DFT results

Formula	Space group	System	Theory	Result
B20 PtAl	P213	Mn substituting for Pt, 3.12% Mn	HSEsol	density of electronic states g(E) within roughly 0.4 eV on either side of the Fermi level 0.115 states/eV per atom; spin polarization ratio near the Fermi energy -5.53 %; highest spin magnetic moment among all atomic sites 4.246 μB
TiTaMn	-	(110) film, about 11 Å thick, with Fe for the outermost Mn	OFR2	work function φ 4.26 eV